DFT results

Formula & System & Functional & Au-O(carboxy) bond length [Å] & Shortest Au–OH2 bond length [Å] & Longest Au–O(aqua) distance [Å] \\
\hline
aqueous species Au(C3H3O4)(H2O)3²⁺ & square planar, singlet, ligand bound by 1 carboxyl O, protonated at carboxyl O; ligand, in any protonation state: malonate & B3LYP-D4/C-PCM with no outer waters & 1.963 & 2.008 & 2.051 \\